DFT results

r2SCAN + T-matrix and Boltzmann transport gives a nitrogen atom occupying a selenium lattice site (NSe) in ZnSe (net charge -1 per defect, number density 1 x 10^20/cm^3, scattering by free charge carriers excluded) (remark: this method missed its lab check on dopants that give free carriers; the defect's scattering is probably a little low) an average phonon-defect relaxation rate 1/τ at 0.5 THz, force-constant change only of 0.014 ns⁻¹, an average phonon-defect relaxation rate 1/τ at 1 THz, force-constant change only of 0.45 ns⁻¹, an average phonon-defect relaxation rate 1/τ at 1.5 THz, force-constant change only of 4.7 ns⁻¹, an average phonon-defect relaxation rate 1/τ at 2 THz, force-constant change only of 29 ns⁻¹ and an average phonon-defect relaxation rate 1/τ at 3 THz, force-constant change only of 100 ns⁻¹. r2SCAN + T-matrix and Boltzmann transport predicts that interstitial phosphorus (Pᵢ) in m-HfO₂ (net charge +3 per defect, number density 1 x 10^20/cm^3, scattering by free charge carriers excluded) (remark: this method missed its lab check on dopants that give free carriers; the defect's scattering is probably a little low; the host's anharmonic force constants fit less well than usual) has an average phonon-defect relaxation rate 1/τ at 1.5 THz, force-constant change only of 6.7 ns⁻¹, an average phonon-defect relaxation rate 1/τ at 2 THz, force-constant change only of 25 ns⁻¹, an average phonon-defect relaxation rate 1/τ at 3 THz, force-constant change only of 110 ns⁻¹, an average phonon-defect relaxation rate 1/τ at 4 THz, force-constant change only of 150 ns⁻¹, an average phonon-defect relaxation rate 1/τ at 6 THz, force-constant change only of 160 ns⁻¹ and an average phonon-defect relaxation rate 1/τ at 8 THz, force-constant change only of 200 ns⁻¹. PBEsol (partly with r2SCAN force constants) + T-matrix and Boltzmann transport predicts that a cobalt atom occupying an aluminum lattice site (CoAl) in AlSb (1 × 10^20 defects per cm^3, each with charge -1 and 3 unpaired electrons, no phonon scattering by free carriers) (remark: the same calculation in r2SCAN missed its lab check on dopants that give free carriers; the defect's scattering is probably a little low; leaves out scattering by the defect's spin or reorientation) has an average phonon-defect relaxation rate 1/τ at 0.5 THz, force-constant change only of 0.026 ns⁻¹, an average phonon-defect relaxation rate 1/τ at 1 THz, force-constant change only of 0.60 ns⁻¹, an average phonon-defect relaxation rate 1/τ at 1.5 THz, force-constant change only of 6.3 ns⁻¹, an average phonon-defect relaxation rate 1/τ at 2 THz, force-constant change only of 19 ns⁻¹ and an average phonon-defect relaxation rate 1/τ at 3 THz, force-constant change only of 5.9 ns⁻¹. PBEsol (partly with r2SCAN force constants) + T-matrix and Boltzmann transport predicts that an yttrium atom occupying an indium lattice site (YIn) in InN (charge state 0, 1×10²⁰ defects per cm³) (remark: the same calculation in r2SCAN missed its lab check; the host's gap nearly or wholly closes in this functional) has an average phonon-defect relaxation rate 1/τ at 0.5 THz, force-constant change only of 0.020 ns⁻¹, an average phonon-defect relaxation rate 1/τ at 1 THz, force-constant change only of 0.29 ns⁻¹, an average phonon-defect relaxation rate 1/τ at 1.5 THz, force-constant change only of 1.4 ns⁻¹, an average phonon-defect relaxation rate 1/τ at 2 THz, force-constant change only of 5.2 ns⁻¹, an average phonon-defect relaxation rate 1/τ at 3 THz, force-constant change only of 6.6 ns⁻¹ and an average phonon-defect relaxation rate 1/τ at 4 THz, force-constant change only of 5.1 ns⁻¹.